Calculated properties

Within r2SCAN+D4, the (100) facet of MgHg2Zn2Se5 (No. 119) (6.2 Å film) is found to have a specific surface energy of 0.46 J/m2.
Within mBEEF, the (100) facet of ZrSnS4 (No. 4) (18.7 Å film) (remark: doubtful: it includes the strain energy of another functional's geometry) is found to have a specific surface energy of 0.33 J/m2.